- anatase titania (space group I41/amd, tetragonal), interstitial Cu (Cu_i): r²SCAN with HSE06 band edges (remark: a lower state may be missing; such peaks were too low in GaN) vertical emission energy for radiative electron capture by the +3 state 1.25 eV
- ZB indium(III) phosphide, interstitial Ti (Ti_i): r²SCAN+rVV10 with HSE06 band edges (remark: a lower state may be missing; an unsure finite-size correction; such peaks were too low in GaN) vertical emission energy for radiative electron capture by the +3 state 0.75 eV